According to r2SCAN + SOC, free holes in Ba₂YGeS₅ (space group Cmc2₁, no. 36) (remark: The undoped crystal's own electrons and holes change the coefficient by 10 μV/K or more up to 10²¹ per cm³ at 300 K, up to 10²¹ at 600 K and up to 10²¹ at 900 K, and the second set's often at heavier doping and lower temperature too. Those values, of which some even have their sign reversed, hang on the overlap, and on giving electrons and holes the same relaxation time. r2SCAN can close a real gap. HSE06 gives these bands no gap) has a thermoelectric power (TEP) at 900 K with doping of 1e+18 per cubic centimetre of 0 μV K⁻¹, a thermoelectric power (TEP) at 900 K with doping of 1e+19 per cubic centimetre of 0 μV K⁻¹, a thermoelectric power (TEP) at 900 K with doping of 1e+20 per cubic centimetre of 0 μV K⁻¹ and a thermoelectric power (TEP) at 900 K with doping of 1e+21 per cubic centimetre of -6 μV K⁻¹.

According to r2SCAN + SOC, CdGeAsP (space group Cc, no. 9) (remark: The undoped crystal's own electrons and holes change the coefficient by 10 μV/K or more up to 10¹⁸ per cm³ at 900 K, and the second set's often at heavier doping and lower temperature too. Those values hang on the gap, and on giving electrons and holes the same relaxation time. r2SCAN usually makes a gap too narrow. HSE06 gives these bands a gap of 1.06 eV) has a ratio of electrical conductivity to relaxation time at 600 K without doping of 0.0048 ×10¹⁸ per Ω m s and a ratio of electrical conductivity to relaxation time at 900 K without doping of 0.076 ×10¹⁸ per Ω m s.

According to r²SCAN, Sr2Mn3Sb2O2 (space group I4/mmm) (at 300 K) (remark: metallic, and in good metals electrons carry most of the heat; the lattice part leaves out scattering by electrons, so may be too high) has a lattice thermal conductivity κL of an individual 100 nm crystallite along the a axis of 3.0 W/m-K, a phonon thermal conductivity in the b direction inside one 100 nm grain of 3.0 W/m-K and an intragrain lattice thermal conductivity along c for a grain size of 100 nm of 1.2 W/m-K.

According to r2SCAN + SOC, electron carriers in Zn₃BeS₄ (space group I4̄2m, no. 121) has a peak thermoelectric power factor per relaxation time at room temperature of 6.6 ×10¹⁰ W/(m K² s), a peak thermoelectric power factor per relaxation time at 600 K of 24 ×10¹⁰ W/(m K² s) and a peak thermoelectric power factor per relaxation time at 900 K of 48 ×10¹⁰ W/(m K² s).